Si(001)-(2×1):H with rebonded SB steps, reaction BH3(g) + H* → BH2* + H2(g) (exchange with a surface group; the two bonds swap partners) at a surface Si atom that is rebonded to a step, 4.73 nm² surface cell / r2SCAN+rVV10 (remark: the saddle covers only a later part of the step) / B-Si distance at the transition state (a bond that the reaction forms) 1.97 Å / H-H distance at the transition state (a bond that the reaction forms) 0.75 Å / B-H distance at the transition state (a bond that the reaction breaks) 2.17 Å / Si-H distance at the transition state (a bond that the reaction breaks) 2.95 Å / lower bound on the transition state's imaginary frequency 245 cm-1